Computed values

Compound, Space group, Method, Remark, Effective mass of electrons [m0]
Ag3TeSe3F, R3m, r2SCAN, -, 0.37
Cd2 Pb4 S1 Se4 Te1, C2, WC, doubtful: the gap is so narrow that the bands may be inverted, 0.17
Ca1 Cs2 S1 Se3 Zn2, Cm, r2SCAN, -, 0.29
Cd1 Cl6 Cs1 Sc1, P312, r2SCAN+SOC, doubtful, 1.91
Co4 Ge1 Nb4 Si3, P-43m, r2SCAN, -, 0.24
Au2 Ba1 S2 Se2 Sn1, C2, mBJ, -, 0.62
Mg1 N2 W1, P63/mmc, r2SCAN, -, 0.48
Al4 S3 Se3, Cm, LMBJ, -, 0.64
BaSrTi2O6, R3m, r2SCAN, -, 0.93
Ca1 O4 Sr1, C2/m, HISS, -, 0.65
Ba3 Bi2 Li3 Sb1, P-62m, BEEF-vdW, -, 0.26
Hf1 O4 Zn2, Pbam, r2SCAN, -, 0.33